Calculated properties

formula	theory	calculated smallest valence-to-conduction band separation at the same k-point [eV]	calculated E<sub>g</sub> (with SOC) [eV]
garnet-type Sc<sub>2</sub>Ca<sub>3</sub>Ge<sub>3</sub>O<sub>12</sub>	HSE	5.54	5.50